Calculations on aqueous [Y(C2H5O7P2)(H2O)6] (square antiprismatic, singlet, ligand bound by 2 phosphoryl O, protonated at alcohol O and phosphoryl O; ligand, in any protonation state: 1-hydroxyethane-1,1-diphosphonate) with B3LYP-D4/C-PCM with no outer waters yield a shortest bond length from Y to the ligand's phosphoryl O of 2.254 Å, a longest bond length from Y to the ligand's phosphoryl O of 2.307 Å, a shortest bond length from Y to water of 2.401 Å and a longest bond length from Y to water of 2.460 Å.